Computed values

crystal, system, method, remark, ¹⁷O quadrupole coupling C_Q (eQV_zz/h) [MHz]
a-InGaZnO4 cooled at a rate of 3 × 10¹² K/s, "O atom (bonded to 2 Ga and 1 Zn; 3.10 Å from the defect) at interstitial H (charge +1; as a hydroxyl; nearest metals Ga at 2.3 Å, Zn at 2.4 Å, Zn at 2.5 Å, Ga at 2.6 Å and Zn at 3.2 Å)", HSE06 on r2SCAN geometries, such values missed their lab check; a learned potential made the glass, 4.81
amorphous In-Ga-Zn oxide (In:Ga:Zn = 1:3:2), "O atom (bonded to 1 Ga and 2 Zn; 2.93 Å from the defect) at an O vacancy (charge 0; the missing O was bonded to 2 Ga and 1 Zn; nearest metals Ga at 1.6 Å, Ga at 1.7 Å, Zn at 1.8 Å, Ga at 3.7 Å and Zn at 3.9 Å)", LAK on r2SCAN geometries, "such values missed their lab check; a learned potential made the glass; the sign means little, as η is near 1", 3.86